Calculated properties

According to PBEsol ΔSCF on r²SCAN+rVV10 geometries, a C atom (in C2F3O2; bonded to 3 F and C) of the adsorbed product of the step OH* + CF3COOH → O2CCF3* + H2O on (101) surface of α-cristobalite SiO2 with a single-silanol density of 4.9 nm⁻² (coverage 0.61 per nm²) (remark: its lab check passed, but had no case like this; the product may have lower forms) has a core-level C 1s binding energy (from the vacuum level of the adsorbate-free surface, calibrated to one measured line) of 298.23 eV.